Simulation summary

- Tl3PbCl5 (space group P41): r2SCAN+rVV10 mean electron mass 0.88 electron masses
- Ta2AlB6 (space group P6/mmm): r²SCAN plasma frequency 6.17 eV, rms Fermi velocity 7.63 ×10⁵ m/s, resistivity times mean free path 10.3 ×10⁻¹⁶ Ω m², lowest plasma frequency 5.95 eV, highest plasma frequency 6.28 eV, resistivity times mean free path along best axis 10.1 ×10⁻¹⁶ Ω m²